Simulation summary

Calculations on Bi<sub>3</sub>SbPO<sub>4</sub>Cl (No. 8) with PBE (remark: doubtful) yield a directional harmonic mean hole mass ⟨1/m<sub>h</sub>*⟩⁻¹ of 1.093 m₀.
Calculations on Y<sub>2</sub>ScInN<sub>4</sub> (No. 166) with PBE yield a directional harmonic mean hole mass ⟨1/m<sub>h</sub>*⟩⁻¹ of 0.561 m₀, a Voigt–Reuss–Hill shear modulus of 100.3 GPa, a modulus of elasticity (Hill average) of 250.8 GPa, a single-crystal elastic constant C11 of 326.0 GPa and a single-crystal elastic constant C12 of 98.71 GPa.
Calculations on La<sub>4</sub>AgAuCu<sub>2</sub>Se<sub>8</sub> (No. 3) with PBEsol+D3(BJ) yield a directional harmonic mean hole mass ⟨1/m<sub>h</sub>*⟩⁻¹ of 0.839 m₀.
With r²SCAN+D4, we obtain for CdSO4 (Cmcm) (remark: doubtful) a directional harmonic mean hole mass ⟨1/m<sub>h</sub>*⟩⁻¹ of 3.357 m₀.
With PBE+D3(BJ), we obtain for Cd6SeSTe4 (P3) a directional harmonic mean hole mass ⟨1/m<sub>h</sub>*⟩⁻¹ of 0.157 m₀, a Voigt–Reuss–Hill shear modulus of 13.22 GPa, a modulus of elasticity (Hill average) of 36.13 GPa, a highest Gamma-point phonon wavenumber of the calculated cell of 260.1 cm^-1, an energy relative to the composition-weighted average of Cd<sub>3</sub>SeTe<sub>2</sub> and Cd<sub>3</sub>STe<sub>2</sub> in their P31m forms of -0.650 meV per atom and a Hill-averaged Poisson ratio of 0.366.
Calculations on a nanosheet of MoSeTe (No. 186) (1-layer slab) with LDA yield a directional harmonic mean hole mass ⟨1/m<sub>h</sub>*⟩⁻¹ of 0.842 m₀.
Calculations on a nanosheet of γ-indium(II) selenide (1-layer slab) with optB88-vdW yield a directional harmonic mean hole mass ⟨1/m<sub>h</sub>*⟩⁻¹ of 3.715 m₀.
Calculations on CdZn<sub>5</sub>S<sub>4</sub>Se<sub>2</sub> (No. 8) with PBEsol yield a directional harmonic mean hole mass ⟨1/m<sub>h</sub>*⟩⁻¹ of 0.337 m₀.
Calculations on Li<sub>4</sub>Se<sub>3</sub>S (No. 156) with r2SCAN yield a directional harmonic mean hole mass ⟨1/m<sub>h</sub>*⟩⁻¹ of 0.774 m₀ and an energy relative to the composition-weighted average of LiS and LiSe in their P63/mmc forms of 9.232 meV per atom.
Calculations on Tl3AsSeS2 (Cm) with PBEsol yield a directional harmonic mean hole mass ⟨1/m<sub>h</sub>*⟩⁻¹ of 0.622 m₀, a Voigt–Reuss–Hill shear modulus of 9.60 GPa, a modulus of elasticity (Hill average) of 25.50 GPa, a highest Gamma-point phonon wavenumber of the calculated cell of 345.4 cm^-1, a Hill-averaged Poisson ratio of 0.328 and an isotropic aggregate V<sub>P</sub> of 2.243 km/s.
Calculations on HfPt<sub>2</sub>Se<sub>6</sub> (No. 12) with PBE (remark: doubtful: the gap is so narrow that the bands may be inverted) yield a directional harmonic mean hole mass ⟨1/m<sub>h</sub>*⟩⁻¹ of 0.378 m₀.
With optB86b-vdW, we obtain for a nanosheet of LaOI (lanthanum oxide iodide) (No. 129) (1-layer slab) (remark: doubtful) a directional harmonic mean hole mass ⟨1/m<sub>h</sub>*⟩⁻¹ of 0.588 m₀.
Calculations on Zn2Cd6S3Se5 (Cm) with r2SCAN yield a directional harmonic mean hole mass ⟨1/m<sub>h</sub>*⟩⁻¹ of 0.346 m₀.
Calculations on TaNbAs<sub>2</sub>O<sub>10</sub> (No. 99) with r2SCAN (remark: doubtful) yield a directional harmonic mean hole mass ⟨1/m<sub>h</sub>*⟩⁻¹ of 2.574 m₀.
Calculations on ZnCd<sub>7</sub>Te<sub>8</sub> (No. 156) with PBEsol yield a directional harmonic mean hole mass ⟨1/m<sub>h</sub>*⟩⁻¹ of 0.170 m₀ and an energy relative to the composition-weighted average of CdTe and ZnTe in their P63mc forms of 4.012 meV per atom.
Calculations on Sn<sub>2</sub>TiSiO<sub>8</sub> (No. 71) with PBE yield a directional harmonic mean hole mass ⟨1/m<sub>h</sub>*⟩⁻¹ of 1.633 m₀, a Voigt–Reuss–Hill shear modulus of 103.1 GPa, a modulus of elasticity (Hill average) of 263.8 GPa, a highest Gamma-point phonon wavenumber of the calculated cell of 778.1 cm^-1, an energy relative to the composition-weighted average of SnSiO<sub>4</sub> and SnTiO<sub>4</sub> in their Cmmm forms of 15.51 meV per atom and a Hill-averaged Poisson ratio of 0.280.
With optB86b-vdW, we obtain for Na<sub>6</sub>Mn<sub>2</sub>C<sub>2</sub>AsPO<sub>14</sub> (No. 6) a directional harmonic mean hole mass ⟨1/m<sub>h</sub>*⟩⁻¹ of 3.262 m₀ and a maximum local spin moment of 4.471 Bohr magnetons.
With PBEsol, we obtain for zabuyelite (dilithium carbonate) (No. 15) (remark: doubtful) a directional harmonic mean hole mass ⟨1/m<sub>h</sub>*⟩⁻¹ of 5.432 m₀.
Calculations on Sn<sub>2</sub>GeSeTe<sub>2</sub> (No. 156) with LDA (remark: doubtful) yield a directional harmonic mean hole mass ⟨1/m<sub>h</sub>*⟩⁻¹ of 0.326 m₀.
With PBEsol, we obtain for In<sub>2</sub>AlGaO<sub>6</sub> (No. 146) (remark: doubtful) a directional harmonic mean hole mass ⟨1/m<sub>h</sub>*⟩⁻¹ of 1.855 m₀.
With PBEsol, we obtain for Ag2SbPS6 (Cm) a directional harmonic mean hole mass ⟨1/m<sub>h</sub>*⟩⁻¹ of 0.987 m₀.
Calculations on HfZrVTiO<sub>8</sub> (No. 6) with PBE (remark: doubtful: the gap is so narrow that the bands may be inverted) yield a directional harmonic mean hole mass ⟨1/m<sub>h</sub>*⟩⁻¹ of 4.745 m₀.
With r2SCAN, we obtain for CaPbZrTiO<sub>6</sub> (No. 6) a directional harmonic mean hole mass ⟨1/m<sub>h</sub>*⟩⁻¹ of 2.352 m₀.
With PBEsol, we obtain for LiAgCl<sub>2</sub> (No. 123) a directional harmonic mean hole mass ⟨1/m<sub>h</sub>*⟩⁻¹ of 0.626 m₀, a Voigt–Reuss–Hill shear modulus of 13.27 GPa, a modulus of elasticity (Hill average) of 36.41 GPa, a single-crystal elastic constant C11 of 64.48 GPa and a single-crystal elastic constant C12 of 42.81 GPa.
Calculations on Na<sub>3</sub>BS<sub>3</sub> (sodium orthothioborate) (No. 15) with LDA yield a directional harmonic mean hole mass ⟨1/m<sub>h</sub>*⟩⁻¹ of 1.626 m₀.
With r2SCAN, we obtain for Mg2CdZnS4 (Pm) a directional harmonic mean hole mass ⟨1/m<sub>h</sub>*⟩⁻¹ of 0.743 m₀.
With r2SCAN, we obtain for CsAuI<sub>2</sub>Cl (No. 139) a directional harmonic mean hole mass ⟨1/m<sub>h</sub>*⟩⁻¹ of 0.133 m₀.
With PBEsol, we obtain for BaSrZrTiO<sub>6</sub> (No. 216) (remark: doubtful) a directional harmonic mean hole mass ⟨1/m<sub>h</sub>*⟩⁻¹ of 1.197 m₀.
With r2SCAN, we obtain for a nanosheet of BP (boron monophosphide) (No. 194) (2L) a directional harmonic mean hole mass ⟨1/m<sub>h</sub>*⟩⁻¹ of 0.149 m₀.
With r²SCAN+rVV10, we obtain for WMo<sub>3</sub>Te<sub>4</sub>SSe<sub>3</sub> (No. 6) a directional harmonic mean hole mass ⟨1/m<sub>h</sub>*⟩⁻¹ of 1.325 m₀ and an energy relative to the composition-weighted average of WMo<sub>3</sub>S<sub>5</sub>Se<sub>3</sub> and WMo<sub>3</sub>Te<sub>5</sub>Se<sub>3</sub> in their Pm forms of 9.137 meV per atom.
With PBE, we obtain for Ba<sub>4</sub>SnPbO<sub>8</sub> (No. 65) (remark: doubtful) a directional harmonic mean hole mass ⟨1/m<sub>h</sub>*⟩⁻¹ of 1.783 m₀.
With PBE, we obtain for La<sub>3</sub>YAl<sub>4</sub>O<sub>12</sub> (No. 229) (remark: doubtful) a directional harmonic mean hole mass ⟨1/m<sub>h</sub>*⟩⁻¹ of 0.861 m₀.